According to DFT (PBEsol), (Y, P)-codoped t-HfO2 (P42/nmc) with dopants on 6.25% and 6.25% of cation sites, respectively (fully relaxed, single Hf28Y2P2O64 SQS) (remark: the same calculation in r2SCAN+rVV10 missed its lab check; the tetragonal cell is distorted, and is tetragonal only on average) has an energy relative to the polar Pca21 phase of -86.6 meV per formula unit.